transition-state theory on r2SCAN+rVV10 (no better than guessing on published processes) run on bare Ru(0001) versus amorphous Si3N4 with 4.3 NH2 and 4.3 NH per nm², initial uptake of tricarbonyl(2,3-dimethylbutadiene)ruthenium with no inhibitor, precursor pressure at the surface 10 Pa (remark: this method missed its lab check on sticking probabilities; first steps on ideal surfaces, not a film's selectivity; one patch of a glass that a learned potential made; the slab has a lower form; this approach missed its lab check on selectivity; uptake on Ru(0001) may be too high) finished: log10 of the uptake rate on Ru(0001) over that on Si3N4 (150 °C) = 17.0, log10 of the uptake rate on Ru(0001) over that on Si3N4 (250 °C) = 14.6, log10 of the uptake rate on Ru(0001) over that on Si3N4 (350 °C) = 12.9